DFT results

Li₃N (lithium nitride) [Pm3̄m], uniaxial strain ∥ [001]: -1.5% | r²SCAN | total energy per atom referenced to zero strain: 1.773 meV per atom | stress along the uniaxial loading direction (positive for tension): -2.221 GPa
CsAgSnCl6 [P312] | AM05 (remark: doubtful) | directionally averaged hole effective mass (harmonic mean): 5.538 mₑ
K₂LiAs [R3m] | r2SCAN+D3(BJ) (remark: doubtful: it relaxed to a cell whose proportions differ from the given one's by over 8%) | average volume per atom: 27.8 Å³ per atom
BeAg₂GeSe₄ [I4̄] | GGA-PBEsol | formation energy from the elements: -0.32 eV/atom
Pb₃Ge₂Se₂Te₃ [Imm2] | r²SCAN (remark: doubtful) | directionally averaged hole effective mass (harmonic mean): 0.297 mₑ
Ba₂IrZnO₆ [Fm3̄m] | MACE-MPA-0 (machine-learned potential) (remark: not the ground state) | Voigt–Reuss–Hill shear modulus: 42.84 GPa | isotropic Young's modulus in the Voigt–Reuss–Hill (VRH) scheme: 114.2 GPa | single-crystal elastic constant C11: 145.8 GPa | single-crystal elastic constant C12: 98.30 GPa | single-crystal elastic constant C44: 63.53 GPa | Hill-averaged Poisson ratio: 0.333
alpha-TiCr₂, (001) plane strained biaxially by -1.5% | HSE | lowest ω_opt(Γ) (< 0 if imaginary): 241.1 cm⁻¹
Os₃Al [Fm3̄m] | HSE (remark: without LO-TO splitting) | maximum zone-center phonon frequency (no LO-TO splitting): 310 cm⁻¹
ordered In₀.₆Ga₀.₂Al₀.₂N [R3m], under biaxial strain of +3% in the (101̄0) plane, other dimensions fixed | r2SCAN+D4 | calculated Eg^dir: 0.258 eV
V₂Ag₃ [I4/mmm] | r²SCAN (remark: without LO-TO splitting) | maximum zone-center phonon frequency (no LO-TO splitting): 231 cm⁻¹
In₂Ga₂BNP₄ [Cm] | DFT-LDA (remark: doubtful: it includes the strain energy of another functional's geometry) | ΔE_mix vs. Cm Ga₄BNP₄ and Cm In₄BNP₄: 34.07 meV per atom
NaAlSe2S [Cm] | HSEsol | calculated bandgap: 0.75 eV
CaNiSi2 [R-3m] | HISS | calculated bandgap: 0.00 eV
BaCuSn₃ [I4mm], under biaxial strain of +1% in the (100) plane, other dimensions fixed | HSE (remark: without LO-TO splitting) | maximum zone-center phonon frequency (no LO-TO splitting): 158 cm⁻¹
Li2AgPSe2S2 [Fmm2] | GGA-PBEsol | low-frequency dielectric constant: 8.7
Ni₂AuGa [P4/mmm] | r²SCAN | direction-averaged Drude plasma frequency: 2.531 eV | bare in-plane plasma frequency ωp,ab: 2.282 eV | c-axis unscreened plasma energy: 2.968 eV | orientationally averaged ρλ figure of merit: 31.24 10⁻¹⁶ Ω m² | ρλ perpendicular to the c-axis: 35.65 10⁻¹⁶ Ω m² | c-axis resistivity–mean free path product: 25.04 10⁻¹⁶ Ω m²
LuScTe2BrCl [Pmm2] | r2SCAN+D3(BJ) | lowest ω_opt(Γ) (< 0 if imaginary): 51.37 cm⁻¹
MgCu₄Al [F4̄3m], cell parameters taken from MgCu₄In | r²SCAN | calculated bandgap: 0.00 eV
HfTi₃CN [Amm2] | HSE (remark: without LO-TO splitting) | maximum zone-center phonon frequency (no LO-TO splitting): 691 cm⁻¹
SrPb₄Se₅ [Immm] | GGA-PBEsol | K0: 52 GPa
Mg2EuAs2 [P-3m1], -1% biaxial strain in the (0001) plane | PBEsol+D3(BJ)+U | net spin moment: 1.40 Bohr magnetons per atom
Y3AgAuIn [I4/mmm] | HSE | average volume per atom: 24.6 Å³ per atom
MgSc₂ZrO₆ [R3] | r²SCAN (remark: doubtful) | directionally averaged hole effective mass (harmonic mean): 2.941 mₑ
HfWZr₂C₄ [Pmmm] | optB88-vdW | density of states within about 0.2 eV of the Fermi energy: 0.335 states/eV per atom